First-principles data

| compound | space group | system | theory | electronic DOS in a window of about ±0.2 eV centered on the Fermi energy [states/eV per atom] |
|---|---|---|---|---|
| Y$_3$ScAg$_2$ | P4/mmm, No. 123 | (110) face, 10.1 Å thin film | r2SCAN+SOC | 1.055 |